tetragonal Ta₂NbRu₃ (No. 123) / r²SCAN / plasma energy ħω_p: 4.18 eV / RMS Fermi velocity: 4.28 ×10⁵ m/s / product of electrical resistivity ρ and carrier mean free path λ: 13.4 ×10⁻¹⁶ Ω m² / ω_p,min: 3.46 eV / max. plasma freq.: 4.49 eV / resistivity–mean free path product along the best axis: 12.6 ×10⁻¹⁶ Ω m²
orthorhombic NiSe₅ (No. 65) / r2SCAN+rVV10 / largest magnetic moment from the spin density integrated over an atomic sphere: 0.69 μB
monoclinic Sc₄GeSe₂S (No. 10) / r²SCAN / C11: 161 GPa / C12: 45.2 GPa / C13: 55.4 GPa / C22: 161 GPa / C23: 57.5 GPa / C33: 149 GPa
monoclinic BaSnS₂ (No. 14) / r2SCAN+rVV10 shifted to the HSE06 gap / long-wavelength index of refraction: 2.57 / ion-clamped dielectric constant: 6.59 / refractive index at a wavelength of 589 nm: 2.85 / Δn (long-wavelength limit): 0.075 / optical birefringence at 589 nm: 0.070 / direct absorption onset at α = 1 μm⁻¹: 2.60 eV
MgCu9In2 (R-3m) / r²SCAN / N_3d(E_F) of Cu in states/(eV·Cu atom): 0.11 / N_5s(E_F) of In in states/(eV·In atom): 0.12 / N_5p(E_F) of In in states/(eV·In atom): 0.54
monoclinic K₃Sr₂BiO₆ (No. 12) / r2SCAN+SOC / valence-band spin splitting: 0.00 meV / valence-band spin-splitting coefficient α: 0.00 eV Å / CB spin splitting: 0.00 meV / spin-splitting coefficient α_CB: 0.00 eV Å
monoclinic CsGaSb₂ (No. 15) / r2SCAN+rVV10 / hole mass m_h at 8 degrees from [101̄]: 0.52 m_0 / m_h* (∥ b): 1.4 m_0 / hole mass m_h at 9 degrees from [101]: 2.3 m_0
triclinic V₄O₅F₇ (No. 1) / r2SCAN+U shifted to the HSE06 gap / refractive index n for 589 nm light polarised at 31° to the c axis: 1.90 / index of refraction at 589 nm along a principal axis tilted 17° from a: 1.93 / n (λ = 589 nm, E at 29° to b): 1.99